Calculated properties

Within r²SCAN, CuGa2Ti6 (P-62m) is found to have a cell length a of 7.292 Å, a c-axis length of 3.140 Å, a ρ of 5.629 g cm⁻³, a mean NN distance of 2.622 Å and a minimum distance between any two atoms of 2.494 Å.

Within HSE, BaYTe2H (P4/mmm) is found to have a cell length a of 5.972 Å, a c-axis length of 4.358 Å, a ρ of 5.154 g cm⁻³, a mean NN distance of 2.805 Å and an average distance from Te to its 2 nearest neighbors of 2.986 Å.

NbPtSn2Te8 (P2/m) was studied in r²SCAN+D3(BJ), where its cell length a equals 6.040 Å, its lattice parameter b equals 8.103 Å, its c-axis length equals 7.274 Å, its ρ equals 7.212 g cm⁻³, its mean NN distance equals 2.777 Å and its cell angle beta (conventional cell) equals 90.21 °.

Within r²SCAN, Al substituting for Zn (site 1 of 3) in MgZn6O7 (I-4m2) (8.33% Al) is found to have a cell length a of 3.227 Å, a c-axis length of 31.71 Å, a ⟨d⟩ from the doped site to its 4 NNs of 1.792 Å and a lattice volume change on a per-atom basis of -0.035 %.